Computed values

PdSe2 (space group Pa-3), (001) surface, 6.3 Å film by SevenNet-0 (machine-learned potential) → E_surf -0.02 J m⁻²
Cs2O (11-20) surface (space group R-3m), film 6.4 angstroms in thickness by LDA (remark: doubtful: it includes the strain energy of another functional's geometry) → E_surf 0.25 J m⁻²
AuGaTe2 (11-20) surface (space group P3m1), film 6.6 angstroms in thickness by GGA-PBEsol (remark: doubtful: it includes the strain energy of another functional's geometry) → E_surf 0.11 J m⁻²
YMnSi (space group P4/nmm), (100) surface, 3.9 Å film by GGA-PBEsol → E_surf 1.80 J m⁻²
WRuO4 (100) surface (space group Cmmm), film 10.2 angstroms in thickness by PW91 (remark: doubtful: it includes the strain energy of another functional's geometry) → E_surf 1.51 J m⁻²
NbPSe (001) surface (space group Immm), film 12.4 angstroms in thickness by LDA (remark: doubtful: it includes the strain energy of another functional's geometry) → E_surf 1.29 J m⁻²
wurtzite ZnTe (space group P63mc), (11-20) surface, 10.7 Å film by LDA (remark: doubtful: it includes the strain energy of another functional's geometry) → E_surf 0.39 J m⁻²; vs measured: ZnTe (F-43m): surface energy = 0.56 J/m² ((110) face, fracture energy, fracture experiments)
alpha-SnS (110) surface, film 3.8 angstroms in thickness by GGA-PBE → E_surf 0.20 J m⁻²
MgGeN2 (11-20) surface (space group R-3m), film 4.4 angstroms in thickness by PET-OMat-S (machine-learned potential) → E_surf 2.13 J m⁻²
β-GeTe (100) surface, film 18.0 angstroms in thickness by GGA-PBE (remark: doubtful: it includes the strain energy of another functional's geometry) → E_surf 0.09 J m⁻²
TlIn (10-10) surface (space group R-3m), film 6.0 angstroms in thickness by GGA-PBE → E_surf 0.25 J m⁻²
zinc-blende AlP (110) surface, film 5.8 angstroms in thickness by MS2 (remark: doubtful: it includes the strain energy of another functional's geometry) → E_surf 1.13 J m⁻²